Computed values

When MgHf2Pd2 [P4/mbm] is calculated with DFT-PBE, the average volume per atom is 19.3 A^3/atom. We ran DFT-PBE on rhombohedral Cs3TeI [No. 148] and found that its average volume per atom is 70.4 A^3/atom.